Calculated properties

* Co5 Pd3 in R3m, no. 160: MEAM (force field) volume 12.6 Å³/atom
* Ag3 Co2 Cu3 in C2/m, no. 12: GGA-PBEsol net moment 0.42 μB/atom
* Au1 Ba2 Se1 in Pmmn, no. 59, (001) face, 9.4 Å film: HSE06 hybrid DFT computed band gap 0.00 eV
* ZrPt2S2Se4 in Cm: rVV10 mean electron mass 0.36 m_e
* ordered Ga0.25Al0.75As in R3m, no. 160, substitutional lead impurity at the aluminum site (Pb_Al) (site 4 of 6), 1 in 18: r2SCAN meta-GGA (remark: doubtful) net spin moment of the cell 0.250 μB, largest spin moment on one atom 0.027 μB
* Mg1 Pt1 Sn1 in P-62m, no. 189, substitutional aluminum impurity at the platinum site (Al_Pt) (next to 3 Mg and 6 Sn), 1 in 9: GGA-PBEsol density of states within about 0.4 eV of the Fermi level 0.339 states/eV per atom
* LiCdBO3 in P-1, (110) surface, 4.4 Å film: HSEsol computed band gap 4.05 eV
* BaAl2Si2 in I4/mmm, (101) surface, 16.0 Å film: HSE06 hybrid DFT computed band gap 0.00 eV
* C1 Si3 in P-6m2, no. 187, (11-20) face, 6.8 Å film: GGA-PBEsol ionization energy 4.86 eV
* Cu2 La1 O4 in I4_1/a, no. 88, neutral copper-site vacancy (V_Cu), 28-atom cell: HSEsol net spin moment of the cell 1 μB, largest spin moment on one atom 0.676 μB
* Mn1 S3 Zr1 in P2_1/m, no. 11, (001) face, 14.4 Å film: optB86b-vdW computed band gap 0.00 eV
* Ba3 Bi2 Na3 P1 in P31m, no. 157, neutral bismuth-site vacancy (V_Bi), 27-atom cell: GGA-PBEsol (remark: doubtful: the moment doesn't fit the electron count, so bands are partly filled on this k-mesh) computed gap between filled and empty levels 0.000 eV
* Fe2 Mn2 Ni3 in I4mm, no. 107: AM05 (remark: doubtful) density of states within about 0.4 eV of the Fermi level 1.256 states/eV per atom, spin polarisation near the Fermi level 7.75 %, largest spin moment on one atom 2.436 μB
* Br2 Cl4 Rb2 Ti1 in I4/mmm, no. 139, (100) face, 14.3 Å film: HISS (remark: doubtful: it includes the strain energy of another functional's geometry) surface energy 0.08 J/m2
* Cl1 F2 Na1 in R-3m, no. 166: DFT-LDA computed smallest direct gap 2.315 eV
* Co3Cu in P4/mmm, (110) surface, 5.2 Å film: r2SCAN meta-GGA work function 4.47 eV